DFT results

Within HSE06, the H interstitial adjacent to a substitutional Na impurity at the Cu site in cuprite red copper oxide (remark: Na_Cu–H_i(-1) is lower with its parts further apart; shallow levels aren't counted) is found to have a minimum stable charge of -1 e.